Calculated properties

crystal & symmetry & system & method & remark & result \\
\hline
Σ25 (430)[001] symmetric tilt grain boundary in fluorite CoSi2 & - & - & r2SCAN & a lower structure may exist; may depend on the cell's size & shortest Co–Co interatomic distance 2.58 Å; shortest Co–Si interatomic distance 2.17 Å; shortest Si–Si interatomic distance 2.41 Å \\
Co & P6$_3$/mmc, #194 & [10$\bar{1}$0] compression with full transverse and shear relaxation & PBEsol & - & shortest Co–Co bond length at peak stress among bonds present in the unstrained crystal 2.35 Å; d$_{max}$(Co–Co) at peak stress over the neighbour pairs of the undeformed lattice 2.62 Å \\